Simulation summary

Calculations on GaAl4P2As3 (R3m) with revPBE0 yield a computed bandgap of 2.67 eV.
With optB86b-vdW, we obtain for tetragonal SnSi2 (I4/mmm) a computed bandgap of 0.00 eV.
With HSE06, we obtain for ZnTlN3O6 (R3) (on the lattice of CdTlN3O6) a computed bandgap of 4.05 eV.
Calculations on HBr3 (P21/m) with ωB97X yield a computed bandgap of 7.00 eV.
With HSE06, we obtain for ZrV2Se4Te2 (P3m1) (spins ferromagnetic) a computed bandgap of 0.00 eV.
With r2SCAN-L, we obtain for trigonal Pb3Y2MoO9 (P-3m1) a computed bandgap of 2.09 eV.
With r²SCAN, we obtain for ZnSe (R-3m) a computed bandgap of 2.22 eV. As measured, ZnSe (sphalerite, F-43m) has a band gap of 2.58 eV (at Γ).
With LDA, we obtain for rhombohedral Zr2TiS3Se3 (R3) (-0.5% uniaxial strain along [11-20]) (remark: doubtful: the gap is so narrow that the bands may be crossed or inverted) a computed bandgap of 0.09 eV.
With r2SCANh, we obtain for rhombohedral ordered Zr0.5Hf0.5O2 (R-3m) a computed bandgap of 4.87 eV.
Calculations on hexagonal Nb3Ni2 (P63/mmc) (+1.12% shear strain between [11-20] and [0001]) with r2SCAN+rVV10 yield a computed bandgap of 0.00 eV.
With optPBE-vdW, we obtain for monoclinic Mo2WCo3AlGe2 (Pm) a computed bandgap of 0.00 eV.
With rMS-RPBEl, we obtain for monoclinic Ag2BiTlSe4 (C2/m) a computed bandgap of 0.00 eV.
With evGW0@r2SCAN, we obtain for monoclinic GaAl4BP6 (Cm) a computed bandgap of 2.07 eV.
Calculations on orthorhombic Pb3CdS4 (Imma) with HSE06 yield a computed bandgap of 1.32 eV.
Calculations on monoclinic Hf3Se4Te2 (C2/m) (at 2 GPa) with HSEsol yield a computed bandgap of 0.21 eV.
With DD-r2SCANH, we obtain for monoclinic C3HClO3 (P21/c) a computed bandgap of 8.11 eV.
With r2SCAN+SOC, we obtain for cubic Ti3Ru (Fm-3m) a computed bandgap of 0.00 eV.
With PBEsol, we obtain for UPd5Al2 (I4/mmm) (+2.25% biaxial strain in the (110) plane, other dimensions held) a computed bandgap of 0.00 eV.
Calculations on orthorhombic Sc5BiTe4 (Immm) with PBEsol yield a computed bandgap of 0.00 eV.
With HSE06, we obtain for orthorhombic La3Rh2ZnGa2 (Ima2) a computed bandgap of 0.00 eV.
Calculations on chalcopyrite CdSiAs2 (-0.75% biaxial strain in the (100) plane) with HSE06 yield a computed bandgap of 1.52 eV. In experiments on unstrained CdSiAs2 (chalcopyrite, I-42d), the band gap is 1.51 eV.
Calculations on rhombohedral CBrAs (R3m) (-1.5% biaxial strain in the (0001) plane) with r2SCANh yield a computed bandgap of 3.85 eV.
With PBEsol, we obtain for cubic Hf4NiPd7Zn4 (P-43m) (on the lattice of Hf4NiPd7Sn4) a computed bandgap of 0.00 eV.
Calculations on tetragonal CsNa2OCl (P4/mbm) with HSE06 yield a computed bandgap of 2.12 eV.